α-cristobalite SiO2(101) with 4.9 single silanols per nm², band of the bend of OH bonded to Si (mixed with the Si-O stretch of OH bonded to Si; 3 modes per cell) at the reacting site after the step Al-O-H* + HfCl4 → Al-O-HfCl3* + HCl (earlier: AlMe3 monomer binds at O-H and loses Me as CH4, then H2O replaces the grafted group's Me with OH, releasing CH4 (twice)), 1.6 nm² cell | GGA-PBEsol (remark: not checked against measurements; the product may have lower forms) | infrared intensity I⊥ (per cell, field perpendicular to the surface plane): 220 km/mol
(OH + H)/Si(100)-(2×1) with one pair on every dimer and all pairs oriented alike along the row, band of the bend of OH bonded to Si (one mode per cell) at the reacting site after the step O-H* + MoO2Cl2 → O-MoO2Cl* + HCl, 1.2 nm² cell | GGA-PBEsol (remark: not checked against measurements; the product may have lower forms) | infrared intensity I⊥ (per cell, field perpendicular to the surface plane): 99 km/mol
β-Si3N4(0001) (NH2: 6.0 nm⁻², NH: 6.0 nm⁻²), band of the C-C stretch of CH3 bonded to C (the 3rd highest in wavenumber of 3 such; 2 modes per cell) at the reacting site after the step N-H* + Mo(NtBu)2(NMe2)2 → N-Mo(NtBu)2(NMe2)* + HNMe2, 1.5 nm² cell | GGA-PBEsol (remark: not checked against measurements; the product may have lower forms) | infrared intensity I⊥ (per cell, field perpendicular to the surface plane): 1.4 km/mol
amorphous InGaZnO4 with 6.9 OH per nm², band of the wag of CH2 bonded to C and Zn (mixed with the rock of CH3 bonded to C; one mode per cell) at the reacting site before the step O-H* + O-ZnEt* → (O)2Zn* + C2H6 (earlier: ZnEt2 binds at O-H and loses Et as C2H6), 1.2 nm² cell | rev-vdW-DF2 (remark: not checked against measurements; one small patch, and a learned potential made the glass) | infrared intensity I⊥ (per cell, field perpendicular to the surface plane): 23 km/mol